First-principles data

calcium aluminum oxide (CaAl2O4) (space group P21/m, no. 11), uniaxial [100] strain of +1.2% by PET-OMat-S (machine-learned potential) => energy relative to the unstrained cell 1.708 meV/atom, uniaxial stress, positive in tension 4.247 GPa
strontium aluminum gallium sulfide (SrAlGaS4) (space group I222, no. 23) by PET-OMat-S (machine-learned potential) => transverse speed of sound in a polycrystal 2.608 km/s, elastic Debye temperature 298.4 K